Formula & Space group & System & Theory & Remark & Threshold energy hν for an absorption coefficient of 1 per micron [eV] \\
\hline
ordered Mg$_{0.5}$Zn$_{0.5}$Se & Pmn2$_1$ & - & r²SCAN with independent particles and HSE06's gap, where absorption reaches 1 per μm & - & 2.93 \\
CaGa$_2$Si$_2$O$_8$ & P$\bar{1}$ & gap: HSE06, wavelength: 589, thickness: 500 & r²SCAN+rVV10 with independent particles and HSE06's gap, where absorption reaches 1 per μm & 0.57 eV above the gap & 6.59 \\
Bi$_2$Te$_4$O$_{11}$ & C2/c & gap: HSE06, wavelength: 589, thickness: 500 & r²SCAN with independent particles and HSE06's gap, where absorption reaches 1 per μm & by direct transitions alone, 0.16 eV above the indirect gap & 4.31 \\
BaMg$_2$Sb$_2$ & P$\bar{3}$m1 & - & an independent-particle absorption spectrum (r²SCAN+rVV10, shifted to G0W0's gap) & by direct transitions alone, 0.79 eV above the indirect gap & 2.51 \\
ordered Cd$_{0.75}$Zn$_{0.25}$Te & I$\bar{4}$2m & - & r²SCAN with independent particles and HSE06's gap, where absorption reaches 1 per μm & - & 1.87 \\
GePN$_3$ & Cc & - & r²SCAN with independent particles and HSE06's gap, where absorption reaches 1 per μm & - & 5.31 \\
Ca$_2$V$_3$O$_8$ & C2/m & - & r²SCAN+U with independent particles and r²SCAN+U's gap, where absorption reaches 1 per μm & by direct transitions alone, 0.45 eV above the indirect gap & 1.41 \\
Cl7 Mo3 Rb1 & C2/c & - & r²SCAN+U+rVV10 with independent particles and r²SCAN+U+rVV10's gap, where absorption reaches 1 per μm & - & 3.17 \\
BaBi$_2$O$_6$ & P$\bar{3}$1m & gap: HSE06, wavelength: 589, thickness: 500 & r²SCAN with independent particles and HSE06's gap, where absorption reaches 1 per μm & 0.50 eV above the gap & 3.46 \\
gamma-Fe$_2$SiO$_4$ & Fd$\bar{3}$m & - & r²SCAN+U with independent particles and r²SCAN+U's gap, where absorption reaches 1 per μm & by direct transitions alone, 0.10 eV above the indirect gap & 2.71 \\
La$_3$YO$_6$ & R$\bar{3}$ & gap: HSE06, wavelength: 589, thickness: 500 & r²SCAN with independent particles and HSE06's gap, where absorption reaches 1 per μm & 0.34 eV above the gap & 5.72 \\
tetradymite-type Sb$_2$Te$_2$Se & - & - & an independent-particle absorption spectrum (r²SCAN, shifted to G0W0's gap) & 0.37 eV above the gap & 0.75 \\
Cs$_2$P$_2$S$_6$ & Immm & - & r²SCAN with independent particles and HSE06's gap, where absorption reaches 1 per μm & by direct transitions alone, 0.23 eV above the indirect gap & 3.05 \\
HfV$_2$O$_6$ & C2/m & - & r²SCAN+U with independent particles and r²SCAN+U's gap, where absorption reaches 1 per μm & by direct transitions alone, 0.13 eV above the indirect gap & 1.54 \\
LiMgBN$_2$ & I$\bar{4}$m2 & gap: own, wavelength: 589, thickness: 500 & r²SCAN with independent particles and r²SCANh's gap, where absorption reaches 1 per μm & by direct transitions alone, 1.05 eV above the indirect gap & 4.72 \\
In$_4$Se$_3$ & Pnnm & - & r²SCAN with independent particles and HSE06's gap, where absorption reaches 1 per μm & - & 0.64 \\
beta′-As$_2$Te$_3$ & - & - & r²SCAN+D4 with independent particles and HSE06's gap, where absorption reaches 1 per μm & by direct transitions alone, 0.12 eV above the indirect gap & 0.81 \\
Ag$_2$CdSiTe$_4$ & I$\bar{4}$2m & - & r²SCAN+rVV10 with independent particles and HSE06's gap, where absorption reaches 1 per μm & - & 1.18 \\
FeV$_2$O$_6$ & C2/c & - & r²SCAN+U with independent particles and r²SCAN+U's gap, where absorption reaches 1 per μm & by direct transitions alone, 0.06 eV above the indirect gap & 1.36 \\
ordered MgTe$_{0.5}$Se$_{0.5}$ & R3m & - & r²SCAN+rVV10 with independent particles and HSE06's gap, where absorption reaches 1 per μm & 0.53 eV above the gap & 3.16 \\
HgZn$_2$S$_3$ & Fdd2 & gap: own, wavelength: 589, thickness: 500 & r²SCAN with independent particles and r²SCANh's gap, where absorption reaches 1 per μm & - & 2.11 \\
Li2ZrN2 & P-3m1 & gap: HSE06, wavelength: 589, thickness: 500 & r²SCAN with independent particles and HSE06's gap, where absorption reaches 1 per μm & by direct transitions alone, 0.77 eV above the indirect gap & 3.54 \\
YScO$_2$(O$_2$) & Cm & - & r²SCAN with independent particles and HSE06's gap, where absorption reaches 1 per μm & by direct transitions alone, 0.21 eV above the indirect gap & 5.58 \\
BaCu$_8$Mg$_2$V$_6$O$_{26}$ & Pm & - & r²SCAN+U with independent particles and r²SCAN+U's gap, where absorption reaches 1 per μm & 0.42 eV above the gap & 1.25 \\